Within rVV10, Ag2N2C2SO (Pm) (remark: doubtful: the cell and its end members may not have kept one structure) is found to have a mixing enthalpy with respect to P21/m AgNCO and P21/m AgNCS of 29.57 meV per atom.